Computed values

[r2SCAN on r2SCAN+rVV10 geometries] bare Mo(110) surface, surface Mo atom (bonded to H and 10 Mo, and to C of the adsorbate; level with the adsorbate-free surface's top heavy atom) beside intact adsorbed butanal, coverage 0.89 per nm²: atoms-in-molecules (AIM) charge on Mo in the ground state = 0.13 e, Q_Bader of Mo (final state, incl. core-hole charge) = -0.31 e